DFT results

- an isolated pair of neutral V and Rh atoms, lowest electronic state found, head-on collision, by centre-of-mass energy: scalar-relativistic r2SCAN (remark: not checked against measurements) minimum approach distance at an energy of 300 eV 0.800 Å, minimum approach distance at an energy of 1000 eV 0.595 Å, minimum approach distance at an energy of 3000 eV 0.4114 Å